[PBEsol] MgZrGa2 (P4/mmm), Zn substituting for Ga, 1 in 16: substitution energy E_sub = 0.20 eV
[r2SCAN] Fe2ZrO5 (Cmcm, no. 63), neutral Zr-on-Fe antisite, 48 atoms per supercell, pure elements as reference (remark: doubtful): E_form = -5.57 eV
[LDA] Cs2CuBrCl6 (I4/mmm, no. 139), Se-on-Br substitution, substitution level 1/4 (remark: doubtful: it includes the strain energy of another functional's geometry): substitution energy E_sub = -0.56 eV
[PBEsol] ordered MoGe0.5Si1.5 (P4mm, no. 99), Pb-on-Ge substitution, substitution level 1/4: near-Fermi-level density of states (DOS, window half-width ≈ 0.4 eV) = 0.174 states/eV per atom
[PBEsol] Rh4Co (C2/m, no. 12), (0 0 1) facet, 16.8 Å slab: near-Fermi-level density of states (DOS, window half-width ≈ 0.2 eV) = 1.534 states/eV per atom, spin polarisation of the electronic states near the Fermi level = -8.92 %, largest atomic spin magnetic moment = 1.580 μB
[r2SCAN] LaInOSe2 (P4/nmm, no. 129), (1 0 1) facet, 7.8 Å slab: CBM depth below vacuum = 2.60 eV
[PBEsol] AuCuSn3 (P-1), (110) surface, 7.6 Å film: E_surf = 0.62 J/m2
[WC] AgIn2AsSe2 (I-4m2), (100) surface, 4.3 Å film: calculated band-gap energy = 0.28 eV